Calculated properties

When a (120)-oriented Cs2GeCl2F2 surface in Fmm2 is calculated with r2SCAN+rVV10, the surface energy is 0.23 J/m2.
We ran DFT-r2SCAN on a (010)-oriented Cd3Te2S surface in Cmc21 and found that its surface energy is 0.28 J/m2.
When (NO2)B2F7 in C2 is calculated with r2SCAN+rVV10, the net moment is 0.00 μB/atom.
When TlGeTe2 in I4/mcm is calculated with r2SCAN+rVV10, the shear modulus is 14 GPa and the Young's modulus is 36 GPa.